At the PBE+U level, Li₂CoCr₃O₈ [P-1, no. 2] shows a lattice parameter along the a axis of 5.751 Å, a unit-cell parameter b of 5.792 Å and a lattice constant c of 5.859 Å.
According to LDA, Pb5S4Se [I4/mmm] (at 4.5 GPa) has a mean atomic volume of 24.0 Å³/atom.
According to HSE06@PBE, Si2GeO6 [C222] has a calculated minimum vertical band gap of 6.621 eV.
According to PBEsol, cesium germanium iodide (CsGeI₃) [R3m, no. 160] has an effective mass of electrons of 0.13 m_e.